DFT results

When monoclinic Sc5ZrN6 in C2/m is calculated with DFT (r2SCAN), the mean Bader basin volume (Sc) is 8.8 Å³, the mean Bader basin volume (Zr) is 10.8 Å³ and the mean Bader basin volume (N) is 13.8 Å³.
When monoclinic SrInGe in C2/m is calculated with DFT (r2SCAN), the mean Bader basin volume (Sr) is 20.7 Å³, the mean Bader basin volume (In) is 28.7 Å³ and the mean Bader basin volume (Ge) is 32.1 Å³.
We ran DFT (r2SCAN) on hexagonal La5Al5Sn in P-6m2 and found that its mean Bader basin volume (La) is 26.2 Å³, its mean Bader basin volume (Al) is 23.2 Å³ and its mean Bader basin volume (Sn) is 44.4 Å³.
We ran r²SCAN+rVV10 on triclinic C7H5CuN5O3 in P-1 and found that its mean Bader basin volume (Cu) is 11.0 Å³, its mean Bader basin volume (C) is 8.1 Å³, its mean Bader basin volume (O) is 16.6 Å³, its mean Bader basin volume (N) is 15.9 Å³ and its mean Bader basin volume (H) is 4.0 Å³.
We ran DFT (r2SCAN) on monoclinic K3Li2IO6 in C2/m and found that its mean Bader basin volume (K) is 19.5 Å³, its mean Bader basin volume (Li) is 3.6 Å³, its mean Bader basin volume (I) is 8.6 Å³ and its mean Bader basin volume (O) is 17.4 Å³.
When tetragonal Sc3Ir2Zn in P4/mmm is calculated with DFT (r2SCAN), the mean Bader basin volume (Sc) is 10.3 Å³, the mean Bader basin volume (Ir) is 25.1 Å³ and the mean Bader basin volume (Zn) is 22.2 Å³.
When Rb2MgU2S6 in C2/m is calculated with r²SCAN+rVV10, the mean Bader basin volume (Rb) is 28.3 Å³, the mean Bader basin volume (Mg) is 6.2 Å³, the mean Bader basin volume (U) is 19.5 Å³ and the mean Bader basin volume (S) is 33.1 Å³.
We ran DFT (r2SCAN) on orthorhombic Y2ScRhGa3Ge2 in Amm2 and found that its mean Bader basin volume (Y) is 15.5 Å³, its mean Bader basin volume (Sc) is 12.0 Å³, its mean Bader basin volume (Rh) is 21.9 Å³, its mean Bader basin volume (Ga) is 17.5 Å³ and its mean Bader basin volume (Ge) is 25.8 Å³.
We ran r²SCAN+rVV10 on Ba2Ce3Se8 in C2/m and found that its mean Bader basin volume (Ba) is 30.0 Å³, its mean Bader basin volume (Ce) is 19.7 Å³ and its mean Bader basin volume (Se) is 40.8 Å³.
We ran r²SCAN+rVV10 on triclinic CuC10N2H8Br4 in P-1 and found that its mean Bader basin volume (N) is 11.9 Å³, its mean Bader basin volume (H) is 6.4 Å³, its mean Bader basin volume (Cu) is 12.2 Å³, its mean Bader basin volume (C) is 10.6 Å³ and its mean Bader basin volume (Br) is 36.2 Å³.
When tetragonal Cs3Hg2Cl2F5 in I4/mmm is calculated with r²SCAN+rVV10, the mean Bader basin volume (Cs) is 33.2 Å³, the mean Bader basin volume (Hg) is 17.9 Å³, the mean Bader basin volume (Cl) is 32.8 Å³ and the mean Bader basin volume (F) is 14.7 Å³.
We ran DFT (r2SCAN) on tetragonal Sr2AgAu7 in P-4m2 and found that its mean Bader basin volume (Sr) is 18.8 Å³, its mean Bader basin volume (Ag) is 19.4 Å³ and its mean Bader basin volume (Au) is 24.1 Å³.